Simulation summary

Formula & Space group & Case & Functional & Remark & Result \\
\hline
Sn3Ge4 & C2/m & (001) surface, 12.8 Å film, hydrogen-capped & r²SCAN+SOC & - & computed band gap 0.61 eV \\
Ca1 Sr3 Zn4 & P4/mmm & W atom occupying a Ca lattice site ($\mathrm{W_{Ca}}$), 1 in every 4 substituted & DFT-PBEsol & - & density of states within about 0.4 eV of the Fermi level 0.718 states/eV per atom \\
In3Al2P4Sb & Cm & neutral In vacancy (site 3 of 3), 30-atom cell & optB86b-vdW & - & largest spin moment on one atom 0.266 μB \\
Co1 Ga10 Ni1 Sc2 & P4/mmm & neutral Ga vacancy ($\mathrm{V_{Ga}}$) (next to 7 Ga, 2 Ni and 2 Sc), vs. pure elements, 28 atoms/cell & DFT-r2SCAN & - & formation energy 0.92 eV \\
Al2 Fe3 Si3 & P$\bar{1}$ & Cu atom occupying an Al lattice site ($\mathrm{Cu_{Al}}$) (13-fold site), 1 in every 8 substituted & DFT (LDA) & doubtful & net spin moment of the cell 0.000 μB \\
Ga5 In2 Sb7 & R3m & neutral Ga vacancy ($\mathrm{V_{Ga}}$) (site 4 of 5), vs. pure elements, 42 atoms/cell & DFT (LDA) & doubtful: it includes the strain energy of another functional's geometry & formation energy 2.41 eV \\
Bi2 O6 Se1 & Ccce & (110) surface, d$_{slab}$ = 8.0 Å & HISS+SOC & - & computed band gap 4.22 eV \\
Co1 O12 Te4 Zn3 & P$\bar{1}$ & - & DFT-r2SCAN & - & formation energy -1.22 eV/atom \\
rutile-type IrO$_{2}$ & - & Cd atom occupying an Ir lattice site ($\mathrm{Cd_{Ir}}$), 1 in every 8 substituted & DFT-PBEsol & - & substitution energy 0.84 eV \\
RuCoGa2 & Fm-3m & (110) surface, 10.3 Å film & DFT-HSE06 & - & computed band gap 0.00 eV \\
Au1 In1 Sn1 & P4$_{2}$/mmc & Ge atom occupying a Sn lattice site ($\mathrm{Ge_{Sn}}$), 25% Ge-doped & optB88-vdW & - & density of states within about 0.4 eV of the Fermi level 0.390 states/eV per atom \\
Ba2SeTe & R-3m & (11-20) surface, 4.8 Å film & DFT-r2SCAN & - & surface energy 0.49 J/m2 \\